DFT results

1. benzotriazole adsorbed on Mo(110), with half a layer of O in threefold hollows (2×1), adsorbed as the whole molecule, 0.89 per square nanometre: vdW-DF2 shortest bond from adsorbate N to surface Mo 2.19 Å